* LuAlO3 (LuAP) in #167, using the LaAlO3 cell parameters: r2SCANh computed smallest direct gap 6.097 eV
* ScCdAlO4 in #160: r²SCAN formation energy -2.84 eV per atom